[r²SCAN+rVV10] ordered Mg0.2Hg0.4Zn0.4Se in I-4m2, No. 119: me* = 0.09 m₀
[MACE-MPA-0 (machine-learned potential)] BaLaCuSe4 in I4mm: isotropic shear modulus μ (Hill approximation) = 20.93 GPa, E_VRH = 55.93 GPa, stiffness matrix element C11 = 84.72 GPa, stiffness matrix element C12 = 45.03 GPa, stiffness matrix element C13 = 38.20 GPa, stiffness matrix element C33 = 101.3 GPa
[HSE06] Pd5PtTa4 in Cmmm, No. 65: calculated band-gap energy = 0.0 eV
[PET-OMAD-S (machine-learned potential)] C2Mo2Nb in R-3m, No. 166: average volume per atom = 12 Å³ per atom
[SG4] FrS2Sc in P6_3/mmc, No. 194: directional harmonic mean hole mass ⟨1/mh*⟩⁻¹ = 0.486 m₀, isotropic shear modulus μ (Hill approximation) = 30.51 GPa, E_VRH = 76.19 GPa, stiffness matrix element C11 = 87.83 GPa, stiffness matrix element C12 = 30.26 GPa
[MACE-MPA-0 (machine-learned potential)] AgMg4Zr in P4/mmm, No. 123: average volume per atom = 21 Å³ per atom
[rVV10] ordered Hf0.5Zr0.5SeTe in Cm, No. 8, (100) biaxial strain, ε = -3%: average volume per atom = 27 Å³ per atom
[PBEsol] CoNbNiSi2 in F222, No. 22: net magnetization = 0.1 μ_B/atom